oxygen interstitial close to the amorphous ZrO2/amorphous Al2O3 interface, interface 1, depth 5.5 Å into a-Al2O3, CN(Al) = 2 and CN(O) = 1 for charge 0, CN(Al) = 4 for charge -2 by HISS (remark: one site in one model; a metastable level in HSE06; includes a wider rearrangement of the stack; the same calculation in HSE06 missed its lab check) → defect level (-1/-2) above EV of a-ZrO2 2.26 eV